Relaxed structures from a DFT study of these cases:
- C on O's site with added H near the interface of amorphous HfO2 on amorphous InGa3Zn2O8
- C on O's site near the interface of amorphous HfO2 on amorphous InGa3Zn2O8

They can include metastable forms and reference structures, such as a clean host or a free molecule. Learned potentials proposed many of the starting structures, and made any amorphous part.

A periodic cell (CGa30HHf40In10O159Zn20, charge +4, net moment 1 μB), relaxed in r2SCAN:
261
Lattice="11 0 0 0 11 0 0 0 25.96" pbc="T T T"
O 6.323 8.418 0.01
Ga 0.86 4.942 0.203
O 0.55 1.389 0.441
Ga 1.822 9.366 0.577
O 4.4 10.949 0.646
O 4.524 5.749 0.755
O 0.586 8.033 0.821
Zn 4.827 1.859 0.934
O 3.458 8.469 0.934
In 9.627 2.463 1.018
O 10.261 5.877 0.973
O 7.71 9.958 1.378
O 1.816 5.618 1.69
O 7.207 5.874 1.706
Zn 7.28 0.846 1.785
Zn 7.125 7.967 1.78
In 9.791 9.851 1.883
O 3.163 1.962 2.046
Zn 5.723 4.574 2.038
O 0.998 10.369 1.954
Ga 1.372 1.328 2.145
Ga 4.552 9.78 2.106
O 6.205 2.627 2.166
Zn 2.667 3.843 2.224
Ga 0.461 6.849 2.325
In 3.461 6.812 2.436
O 9.112 7.831 2.369
O 9.355 0.899 2.476
O 0.778 3.148 2.518
O 8.893 3.698 2.547
Ga 8.914 5.573 2.529
O 5.295 8.097 2.829
O 5.788 0.075 3.022
O 4.117 4.742 3.251
O 1.664 7.903 3.267
O 3.361 10.221 3.456
Zn 4.088 1.089 3.622
Zn 7.528 2.901 3.645
O 10.567 5.812 3.591
Ga 1.536 9.747 3.728
O 1.152 0.787 4.05
Ga 0.264 4.147 3.987
O 10.247 9.691 4.152
O 8.124 6.064 4.256
In 10.051 0.863 4.503
In 9.021 7.941 4.511
Ga 6.714 10.64 4.522
O 3.624 6.858 4.664
Ga 5.493 7.831 4.682
O 7.096 8.887 4.772
O 7.975 1.006 4.937
O 10.226 3.007 5.04
Ga 3.525 4.968 5
O 3.655 2.182 5.1
O 1.706 4.643 5.087
O 6.644 3.572 5.184
Ga 7.255 5.226 5.592
O 1.662 9.414 5.601
O 5.898 6.418 5.778
Ga 2.719 7.97 5.82
In 1.941 1.362 5.928
O 5.822 0.235 6.032
Zn 5.057 2.893 6.157
O 4.498 8.674 6.232
Zn 10.917 9.371 6.424
O 9.683 7.88 6.516
O 10.835 0.41 6.562
Ga 7.428 1.152 6.741
Ga 10.338 3.328 6.834
O 3.926 4.51 6.775
Zn 1.558 5.137 7.029
Ga 4.66 10.309 7.095
O 1.095 2.781 7.237
O 2.001 7.077 7.247
O 3.037 0.186 7.327
O 8.095 5.2 7.263
Zn 5.427 7.252 7.407
O 10.672 5.019 7.46
O 6.26 2.291 7.6
Ga 9.479 6.43 7.61
O 9.019 2.284 7.652
O 8.288 10.718 7.661
Ga 9.91 0.514 8.199
O 7.135 7.564 8.405
In 7.569 3.701 8.634
Ga 7.478 9.343 8.6
O 0.206 9.81 8.592
O 5.736 10.075 8.616
Ga 2.02 10.368 8.647
Ga 4.045 4.604 8.681
O 4.38 6.66 8.904
Zn 1.651 2.488 8.975
Ga 2.592 7.236 9.01
O 3.666 2.772 9.103
O 3.264 9.095 9.052
Zn 5.425 1.63 9.208
O 2.263 5.25 9.238
O 5.793 4.574 9.292
O 9.899 7.03 9.374
O 1.87 0.672 9.91
O 9.866 0.915 10.04
In 6.272 6.479 10.019
Ga 10.672 8.664 9.999
O 8.719 9.354 10.083
O 7.123 2.297 10.167
O 1.351 7.7 10.348
Ga 4.581 9.75 10.266
O 8.107 4.998 10.523
O 4.731 0.538 10.588
O 1.022 2.998 10.754
Ga 9.58 6.011 10.86
Ga 8.284 1.148 10.953
Ga 1.716 4.74 10.956
O 6.027 8.681 10.963
Zn 0.458 0.395 11.141
In 3.295 1.98 11.081
O 3.348 4.087 11.585
Ga 7.646 9.316 11.563
O 0.03 5.248 11.656
Zn 7.301 3.667 11.774
O 0.194 9.431 11.772
O 5.491 6.28 11.891
O 3.566 9.097 11.886
Ga 1.823 8.254 12.113
O 7.407 0.003 12.156
O 8.568 2.235 12.442
In 10.539 2.962 12.389
Ga 4.676 4.82 12.543
Zn 5.185 7.998 12.657
O 3.201 1.13 12.905
O 2.026 6.522 12.879
C 8.94 7.112 12.851
O 8.064 8.102 12.862
O 0.329 1.067 12.962
O 5.954 3.613 13.082
H 8.496 6.123 13.068
O 10.109 7.348 13.444
O 1.225 3.655 13.544
Zn 3.364 10.286 13.466
Zn 10.503 10.268 13.455
O 9.665 4.338 13.773
Hf 0.361 5.495 13.879
Hf 7.402 0.973 14.11
O 2.198 8.715 14.101
Hf 1.984 1.92 14.283
O 4.257 5.288 14.3
O 4.981 7.991 14.548
O 8.887 10.763 14.52
Hf 3.154 6.936 14.707
O 5.797 1.924 15.085
O 6.201 10.527 15.131
O 0.22 10.309 15.225
O 2.953 0.103 15.253
O 8.623 2.177 15.295
Hf 5.349 3.856 15.254
O 1.697 5.653 15.363
Zn 9.734 7.939 15.431
O 3.237 2.914 15.534
O 7.096 4.912 15.627
O 10.143 5.951 15.659
Hf 8.99 4.182 15.76
O 0.736 1.79 15.871
Hf 9.972 0.747 16.066
Hf 6.083 8.705 16.167
Hf 1.75 9.474 16.163
Hf 4.718 0.598 16.289
O 8.084 8.243 16.292
O 2.776 7.614 16.6
O 0.233 8.083 16.629
O 10.998 4.005 16.965
O 4.494 9.653 17.003
Hf 0.725 6.17 17.122
Hf 1.88 2.984 17.219
O 5.307 3.969 17.25
O 5.491 7.102 17.383
O 9.733 10.328 17.534
O 8.462 4.297 17.706
O 5.926 1.056 17.807
O 9.62 1.821 17.832
O 3.493 1.781 17.898
Hf 6.78 5.489 17.884
O 2.054 10.244 17.909
O 2.186 4.823 18.051
Hf 8.593 8.718 18.246
O 6.774 9.487 18.22
Hf 3.749 7.973 18.432
O 1.044 1.839 18.706
O 8.084 6.804 18.779
Hf 5.242 2.783 18.928
Hf 10.113 3.61 18.862
O 10.76 5.728 18.888
O 1.743 7.517 19.045
Hf 10.192 0.452 19.207
Hf 2.664 0.527 19.388
Hf 6.45 0.044 19.537
O 6.173 4.623 19.579
O 3.937 6.36 19.626
O 10.105 8.326 19.583
O 6.984 2.054 19.867
O 3.74 9.43 19.894
Hf 1.807 5.6 19.971
O 8.48 10.553 19.975
O 4.627 0.998 20.117
O 8.89 4.458 20.233
O 0.832 10.699 20.176
O 0.704 3.928 20.378
O 9.857 2.008 20.476
O 4.107 3.471 20.469
Hf 9.459 6.416 20.465
Hf 0.835 8.71 20.554
O 2.312 1.623 21.197
Hf 4.761 5.328 21.249
O 6.262 9.913 21.241
Hf 7.609 3.322 21.316
O 0.406 6.741 21.313
O 8.105 7.699 21.343
Hf 0.519 2.332 21.6
O 2.706 5.655 21.765
Hf 4.414 9.069 21.872
Hf 8.21 9.625 21.935
O 5.345 7.22 22.02
O 2.336 8.462 22.018
O 10.341 9.48 22
Hf 4.156 2.046 22.082
O 6.635 4.92 22.077
O 9.134 5.672 22.436
O 6.192 2.179 22.505
O 4.124 10.98 22.535
O 4.222 4.013 22.941
O 8.69 2.863 22.967
Hf 7.29 6.684 22.972
Hf 1.684 6.817 23.104
O 0.489 3.518 23.199
O 0.451 0.986 23.301
O 8.745 10.817 23.547
O 7.389 8.676 23.594
Hf 10.738 10.195 23.826
Hf 9.651 4.424 23.937
O 0.41 8.249 24.008
O 4.285 8.926 24.025
O 3.186 1.766 24.099
Hf 7.105 2.183 24.389
O 3.135 6.374 24.426
O 0.348 5.835 24.516
O 5.834 5.976 24.505
O 6.081 0.306 24.614
Hf 3.934 10.87 24.568
Hf 1.276 2.231 24.734
O 8.573 6.423 24.718
Hf 4.159 4.504 24.832
O 1.913 10.351 25.005
O 8.107 3.826 25.201
Hf 7.532 10.015 25.215
O 5.462 3.024 25.401
Hf 10.215 7.392 25.41
Hf 4.679 7.482 25.377
O 10.71 3.556 25.578
O 2.365 3.855 25.627
O 9.642 9.428 25.553
Zn 7.239 5.427 25.818
O 8.155 1.202 25.905

A periodic cell (CGa30HHf40In10O159Zn20, charge +3), relaxed in r2SCAN:
261
Lattice="11 0 0 0 11 0 0 0 25.96" pbc="T T T"
O 6.322 8.4 0.009
Ga 0.863 4.927 0.19
O 0.57 1.391 0.446
Ga 1.822 9.369 0.574
O 4.391 10.945 0.65
O 4.523 5.747 0.757
O 0.568 8.05 0.833
Zn 4.828 1.853 0.938
O 3.455 8.464 0.932
In 9.656 2.456 1.039
O 10.266 5.87 0.965
O 7.709 9.958 1.364
O 1.821 5.611 1.674
O 7.202 5.868 1.712
Zn 7.288 0.843 1.779
Zn 7.119 7.968 1.786
In 9.789 9.836 1.878
Zn 5.721 4.567 2.033
O 1.005 10.37 1.953
O 3.171 1.964 2.061
Ga 4.548 9.778 2.113
Ga 1.384 1.321 2.154
O 6.207 2.62 2.168
Zn 2.667 3.844 2.231
Ga 0.468 6.836 2.316
In 3.466 6.809 2.44
O 9.093 7.816 2.371
O 9.359 0.888 2.479
O 0.777 3.144 2.521
O 8.89 3.697 2.548
Ga 8.91 5.575 2.535
O 5.294 8.097 2.839
O 5.789 0.07 3.027
O 4.116 4.745 3.257
O 1.671 7.891 3.256
O 3.354 10.216 3.461
Zn 4.091 1.082 3.638
O 10.572 5.806 3.585
Zn 7.527 2.9 3.653
Ga 1.523 9.732 3.727
Ga 0.269 4.143 3.997
O 1.152 0.781 4.054
O 10.257 9.678 4.118
O 8.129 6.059 4.267
In 10.05 0.846 4.51
In 9.034 7.934 4.521
Ga 6.712 10.64 4.532
O 3.629 6.865 4.674
Ga 5.499 7.831 4.697
O 7.104 8.885 4.77
O 7.97 1.012 4.935
O 10.232 2.995 5.039
Ga 3.529 4.976 5.01
O 3.657 2.167 5.121
O 1.712 4.645 5.09
O 6.635 3.579 5.185
Ga 7.263 5.225 5.612
O 1.653 9.401 5.597
O 5.902 6.417 5.792
Ga 2.732 7.977 5.84
In 1.94 1.333 5.938
O 5.822 0.23 6.044
Zn 5.053 2.897 6.179
O 4.508 8.675 6.251
O 9.695 7.863 6.52
Zn 10.934 9.347 6.48
O 10.826 0.391 6.56
Ga 7.428 1.164 6.747
Ga 10.347 3.322 6.834
O 3.917 4.517 6.786
Zn 1.58 5.137 7.049
Ga 4.668 10.309 7.125
O 1.096 2.754 7.241
O 3.028 0.158 7.338
O 8.106 5.202 7.276
O 2.012 7.089 7.265
O 10.69 5.016 7.427
Zn 5.416 7.231 7.43
O 6.263 2.299 7.609
O 9.022 2.284 7.648
Ga 9.5 6.422 7.645
O 8.284 10.719 7.644
Ga 9.9 0.515 8.204
O 7.11 7.578 8.418
Ga 7.468 9.356 8.607
O 0.209 9.796 8.591
In 7.587 3.711 8.665
Ga 4.046 4.593 8.704
O 5.736 10.106 8.651
Ga 2.025 10.345 8.677
O 4.38 6.652 8.941
Zn 1.674 2.458 8.971
Ga 2.596 7.231 9.037
O 3.677 2.756 9.108
O 3.282 9.087 9.084
Zn 5.427 1.63 9.233
O 2.258 5.236 9.224
O 5.796 4.58 9.287
O 9.89 7.019 9.388
O 1.869 0.65 9.926
O 9.865 0.937 10.039
In 6.297 6.469 10.043
Ga 10.648 8.649 9.998
O 8.702 9.393 10.059
O 7.113 2.298 10.168
Ga 4.579 9.752 10.319
O 1.344 7.691 10.357
O 8.117 5.001 10.515
O 4.713 0.544 10.621
O 1.088 2.96 10.762
Ga 8.275 1.155 10.956
Ga 1.713 4.738 10.95
Ga 9.514 6.136 10.997
O 6.034 8.682 11.009
In 3.276 1.982 11.116
Zn 0.452 0.378 11.156
O 3.375 4.103 11.552
O 0.023 5.191 11.63
Ga 7.668 9.324 11.58
O 0.173 9.442 11.743
Zn 7.324 3.709 11.793
O 5.544 6.284 11.935
O 3.544 9.08 11.927
O 7.375 0.026 12.149
Ga 1.768 8.23 12.136
In 10.543 2.962 12.343
O 8.562 2.249 12.437
Ga 4.678 4.831 12.547
C 9.079 7.146 12.718
Zn 5.176 8.001 12.689
O 3.168 1.09 12.936
O 2.093 6.49 12.853
O 8.411 8.361 12.9
O 0.268 1.048 12.976
O 5.947 3.601 13.085
H 8.491 6.387 13.262
O 10.333 7.305 13.392
Zn 10.361 10.215 13.422
O 1.253 3.607 13.525
Zn 3.337 10.241 13.515
O 9.685 4.303 13.767
Hf 0.369 5.466 13.844
Hf 7.345 0.994 14.094
O 2.091 8.686 14.117
Hf 1.931 1.879 14.285
O 4.235 5.287 14.303
O 4.939 8.027 14.586
O 8.81 10.806 14.559
Hf 3.136 6.95 14.697
O 5.734 1.911 15.079
O 6.141 10.522 15.124
Hf 5.307 3.845 15.25
Zn 9.732 7.862 15.189
O 0.117 10.293 15.19
O 2.922 0.007 15.312
O 8.556 2.207 15.303
O 1.685 5.672 15.352
O 3.196 2.873 15.543
O 7.049 4.923 15.601
O 10.141 5.908 15.644
Hf 8.928 4.204 15.715
O 0.706 1.761 15.898
Hf 9.918 0.79 16.069
O 8.08 8.088 16.102
Hf 6.141 8.728 16.199
Hf 1.595 9.457 16.171
Hf 4.693 0.585 16.312
O 2.677 7.665 16.59
O 10.968 8.079 16.761
O 0.01 4.002 16.98
Hf 0.677 6.138 17.099
Hf 1.868 2.969 17.236
O 5.288 3.973 17.238
O 4.614 9.682 17.184
O 5.469 7.14 17.392
O 9.81 10.39 17.56
O 8.446 4.322 17.676
O 5.975 1.087 17.77
O 3.499 1.752 17.899
O 9.581 1.853 17.851
Hf 6.762 5.522 17.863
O 2.075 10.181 17.904
O 2.177 4.831 18.039
Hf 8.877 8.56 17.957
O 7.124 9.539 18.08
Hf 3.692 8.04 18.407
O 1.048 1.81 18.713
O 8.12 6.811 18.726
Hf 5.259 2.777 18.913
Hf 10.079 3.638 18.854
O 10.744 5.748 18.883
O 1.703 7.539 19.036
Hf 10.189 0.491 19.236
Hf 2.693 0.487 19.394
Hf 6.556 0.034 19.452
O 6.132 4.676 19.544
O 3.907 6.415 19.623
O 10.09 8.368 19.593
O 6.989 2.09 19.854
O 3.613 9.442 19.94
Hf 1.807 5.631 19.95
O 4.672 0.967 20.082
O 8.495 10.766 20.138
O 8.855 4.497 20.214
O 0.829 10.715 20.195
O 0.723 3.947 20.353
O 9.874 2.092 20.482
O 4.129 3.453 20.461
Hf 9.447 6.441 20.462
Hf 0.854 8.728 20.559
O 6.248 9.838 21.103
O 2.349 1.605 21.186
Hf 4.763 5.329 21.212
Hf 7.642 3.306 21.326
O 0.4 6.751 21.306
O 8.095 7.684 21.352
Hf 0.562 2.356 21.573
O 2.703 5.642 21.751
Hf 4.422 9.061 21.861
Hf 8.198 9.623 21.896
O 5.333 7.203 22.02
O 2.332 8.454 22.042
O 10.332 9.454 22.001
Hf 4.194 2.031 22.061
O 6.638 4.912 22.053
O 9.132 5.657 22.438
O 6.222 2.169 22.51
O 4.183 10.971 22.534
O 4.234 4 22.926
O 8.709 2.843 22.982
Hf 7.273 6.678 22.967
Hf 1.682 6.804 23.093
O 0.508 3.515 23.189
O 0.448 0.979 23.282
O 8.732 10.793 23.536
O 7.316 8.691 23.561
Hf 10.725 10.189 23.809
Hf 9.658 4.418 23.929
O 0.419 8.245 24.014
O 4.278 8.921 24.023
O 3.192 1.752 24.08
Hf 7.117 2.19 24.401
O 3.132 6.362 24.421
O 0.343 5.828 24.511
O 5.824 5.967 24.501
O 6.086 0.312 24.637
Hf 3.942 10.866 24.566
Hf 1.282 2.21 24.721
O 8.56 6.466 24.713
Hf 4.161 4.495 24.811
O 1.919 10.359 25.003
O 8.092 3.861 25.174
Hf 7.526 9.995 25.195
O 5.46 3.021 25.407
Hf 10.219 7.388 25.407
Hf 4.67 7.475 25.373
O 9.633 9.422 25.541
O 10.709 3.542 25.57
O 2.366 3.842 25.61
Zn 7.239 5.455 25.818
O 8.176 1.222 25.906

A periodic cell (CGa30HHf40In10O159Zn20, charge +2, net moment 1 μB), relaxed in r2SCAN:
261
Lattice="11 0 0 0 11 0 0 0 25.96" pbc="T T T"
O 6.339 8.39 0.002
Ga 0.873 4.917 0.191
O 0.585 1.386 0.436
Ga 1.835 9.357 0.567
O 4.393 10.942 0.641
O 4.533 5.739 0.743
O 0.605 8.015 0.804
Zn 4.835 1.849 0.947
O 3.471 8.457 0.919
In 9.667 2.454 1.041
O 10.276 5.857 0.958
O 7.713 9.958 1.357
O 1.834 5.594 1.672
O 7.207 5.865 1.709
Zn 7.299 0.844 1.781
Zn 7.128 7.965 1.79
In 9.793 9.837 1.88
O 1.009 10.357 1.933
Zn 5.738 4.56 2.048
O 3.177 1.961 2.058
Ga 4.556 9.773 2.108
Ga 1.391 1.312 2.15
O 6.224 2.613 2.157
Zn 2.673 3.835 2.273
Ga 0.477 6.824 2.307
In 3.473 6.806 2.437
O 9.106 7.808 2.354
O 9.364 0.888 2.474
O 0.777 3.139 2.514
O 8.89 3.695 2.539
Ga 8.914 5.57 2.539
O 5.303 8.091 2.827
O 5.79 0.063 3.02
O 1.677 7.885 3.236
O 4.133 4.752 3.256
O 3.35 10.203 3.445
Zn 4.086 1.062 3.645
O 10.579 5.8 3.577
Zn 7.546 2.876 3.66
Ga 1.514 9.723 3.721
O 1.16 0.773 4.037
Ga 0.28 4.139 4.002
O 10.276 9.671 4.088
O 8.135 6.06 4.262
In 10.061 0.839 4.514
In 9.053 7.932 4.52
Ga 6.721 10.64 4.527
O 3.636 6.877 4.667
Ga 5.51 7.832 4.691
O 7.118 8.883 4.747
O 7.976 1.019 4.922
O 10.236 2.996 5.035
Ga 3.553 4.99 5.016
O 3.659 2.154 5.116
O 1.733 4.653 5.072
O 6.628 3.582 5.164
Ga 7.268 5.219 5.607
O 1.657 9.395 5.589
O 5.904 6.411 5.781
Ga 2.748 7.984 5.848
In 1.943 1.319 5.942
O 5.836 0.227 6.04
Zn 5.06 2.884 6.171
O 4.525 8.677 6.25
O 9.7 7.867 6.521
Zn 10.955 9.338 6.515
O 10.843 0.387 6.556
Ga 7.442 1.163 6.747
Ga 10.352 3.324 6.835
O 3.937 4.509 6.782
Zn 1.585 5.129 7.043
Ga 4.686 10.309 7.131
O 1.112 2.774 7.23
O 3.042 0.151 7.347
O 8.098 5.2 7.275
O 2.024 7.087 7.264
O 10.688 5.029 7.401
Zn 5.439 7.231 7.428
O 6.271 2.297 7.608
O 9.03 2.282 7.649
Ga 9.49 6.423 7.646
O 8.303 10.716 7.64
Ga 9.914 0.524 8.21
O 7.127 7.572 8.418
Ga 7.489 9.352 8.608
O 0.226 9.786 8.599
In 7.595 3.706 8.674
Ga 4.057 4.581 8.697
O 5.753 10.105 8.657
Ga 2.042 10.337 8.688
O 4.393 6.637 8.928
Zn 1.674 2.422 8.961
Ga 2.61 7.223 9.036
O 3.674 2.746 9.108
O 3.298 9.076 9.097
Zn 5.431 1.621 9.23
O 2.261 5.227 9.204
O 5.795 4.558 9.318
O 9.899 7.003 9.394
O 1.886 0.636 9.949
In 6.302 6.46 10.048
Ga 10.66 8.634 10.002
O 9.863 0.933 10.059
O 8.718 9.381 10.07
O 7.111 2.287 10.181
Ga 4.597 9.748 10.322
O 1.359 7.676 10.364
O 8.117 4.989 10.535
O 4.728 0.539 10.633
O 1.054 2.947 10.744
Ga 1.69 4.713 10.906
Ga 8.264 1.135 10.97
Ga 9.511 6.13 11.004
O 6.039 8.67 11.017
In 3.285 1.973 11.116
Zn 0.445 0.37 11.159
O 3.341 4.095 11.56
O 0.036 5.199 11.636
Ga 7.677 9.307 11.585
Zn 7.297 3.687 11.787
O 0.19 9.431 11.762
O 5.512 6.281 11.933
O 3.55 9.081 11.943
Ga 1.781 8.232 12.136
O 7.367 0.004 12.17
In 10.524 2.955 12.331
O 8.536 2.228 12.467
Ga 4.65 4.829 12.541
C 9.076 7.131 12.73
Zn 5.176 7.999 12.696
O 3.18 1.098 12.95
O 2.096 6.511 12.889
O 8.4 8.341 12.918
O 0.272 1.049 12.99
O 5.92 3.601 13.087
H 8.493 6.368 13.273
O 10.332 7.295 13.401
Zn 10.37 10.215 13.426
O 1.244 3.6 13.529
Zn 3.342 10.248 13.519
O 9.686 4.302 13.763
Hf 0.381 5.46 13.839
Hf 7.359 0.99 14.093
O 2.11 8.697 14.151
Hf 1.924 1.879 14.281
O 4.228 5.282 14.309
O 4.952 8.01 14.6
O 8.816 10.798 14.573
Hf 3.14 6.949 14.709
O 5.744 1.901 15.079
O 6.143 10.51 15.133
Hf 5.301 3.836 15.238
Zn 9.733 7.854 15.188
O 0.122 10.291 15.199
O 2.928 0.011 15.326
O 8.569 2.204 15.311
O 1.691 5.661 15.358
O 3.199 2.875 15.546
O 7.048 4.919 15.595
O 10.148 5.899 15.65
Hf 8.926 4.204 15.702
O 0.715 1.755 15.909
Hf 9.926 0.788 16.074
O 8.083 8.075 16.106
Hf 6.145 8.718 16.199
Hf 1.603 9.456 16.171
Hf 4.704 0.575 16.309
O 2.67 7.652 16.607
O 10.966 8.075 16.765
O 0.022 3.996 16.986
Hf 0.684 6.135 17.096
Hf 1.879 2.965 17.236
O 5.3 3.962 17.234
O 4.622 9.671 17.19
O 5.473 7.133 17.4
O 9.818 10.387 17.567
O 8.454 4.319 17.669
O 5.982 1.079 17.772
O 3.508 1.75 17.905
O 9.586 1.847 17.858
Hf 6.767 5.515 17.856
O 2.09 10.169 17.913
O 2.187 4.827 18.042
Hf 8.888 8.552 17.955
O 7.136 9.534 18.086
Hf 3.696 8.039 18.41
O 1.056 1.8 18.717
O 8.128 6.804 18.724
Hf 10.084 3.634 18.849
Hf 5.268 2.771 18.909
O 10.752 5.745 18.882
O 1.709 7.539 19.047
Hf 10.198 0.487 19.241
Hf 2.703 0.481 19.394
Hf 6.566 0.029 19.454
O 6.134 4.675 19.538
O 3.91 6.411 19.627
O 10.095 8.364 19.596
O 6.999 2.087 19.851
Hf 1.813 5.628 19.949
O 3.626 9.438 19.945
O 4.683 0.961 20.083
O 8.503 10.766 20.145
O 8.857 4.492 20.206
O 0.838 10.711 20.2
O 0.729 3.942 20.349
O 9.879 2.089 20.485
O 4.14 3.446 20.46
Hf 9.454 6.434 20.458
Hf 0.86 8.723 20.565
O 6.259 9.831 21.105
O 2.36 1.602 21.186
Hf 4.771 5.321 21.21
Hf 7.656 3.297 21.327
O 0.405 6.745 21.307
O 8.104 7.677 21.35
Hf 0.571 2.351 21.569
O 2.708 5.63 21.751
Hf 4.432 9.053 21.862
Hf 8.21 9.615 21.897
O 6.648 4.902 22.046
O 5.344 7.195 22.017
O 2.341 8.446 22.043
O 10.342 9.45 22
Hf 4.205 2.025 22.061
O 9.139 5.645 22.43
O 6.233 2.159 22.505
O 4.191 10.964 22.53
O 4.247 3.994 22.924
O 8.717 2.836 22.984
Hf 7.284 6.668 22.965
Hf 1.689 6.793 23.094
O 0.512 3.51 23.181
O 0.456 0.973 23.276
O 8.745 10.784 23.535
O 7.333 8.68 23.56
Hf 10.739 10.181 23.811
Hf 9.662 4.415 23.932
O 0.418 8.233 24.003
O 4.293 8.915 24.019
O 3.198 1.742 24.072
Hf 7.124 2.182 24.402
O 3.145 6.361 24.412
O 0.351 5.818 24.505
O 5.839 5.961 24.492
O 6.094 0.301 24.63
Hf 3.948 10.858 24.563
Hf 1.29 2.207 24.714
O 8.572 6.446 24.705
Hf 4.172 4.49 24.814
O 1.924 10.341 24.989
O 8.096 3.854 25.173
Hf 7.537 9.992 25.195
O 5.464 3.008 25.398
Hf 10.227 7.38 25.407
Hf 4.685 7.468 25.373
O 9.647 9.413 25.54
O 10.715 3.533 25.563
O 2.37 3.841 25.583
Zn 7.245 5.448 25.82
O 8.189 1.212 25.894
